With HSE06 hybrid DFT, we obtain for the (0001) surface of VW8Mo4 (R-3m) (film thickness 11.7 Å) an electronic DOS in a window of about ±0.2 eV centered on the Fermi energy of 0.515 states/eV per atom.